compound & space group & functional & calculated energy band gap [eV] \\
\hline
TiPd₂Zn & Fm3̄m & r2SCAN meta-GGA & 0.00 \\
NaBa₃CaSiS₄ & I4̄ & r2SCAN meta-GGA & 1.75 \\
CsMgBi & Cmcm & HSE06 with spin-orbit coupling & 0.23 \\
MoO3·H2O & P-1 & r2SCAN meta-GGA & 3.55 \\
Cr₃Mn₁₃Si₆ & P4mm & r2SCAN meta-GGA & 0.00 \\
NaBaHfTaO6 & F-43m & HSE06 hybrid DFT & 4.43 \\
PbBi5O7(NO3)4F & P1 & optB86b-vdW & 1.29 \\
BaLaAlTiO6 & Pmmm & HSE06 hybrid DFT & 3.80 \\